LAK on r2SCAN geometries gives an O atom (bonded to 1 In, 1 Ga and 2 Zn at 1.96 to 2.19 Å) in amorphous InGaZnO4 of low density (5.24 g/cm³) (defect-free, quenched sample 6) (remark: such values missed their lab check; a learned potential made the glass) an electric quadrupole coupling constant C_Q of the O-17 nucleus of -1.69 MHz.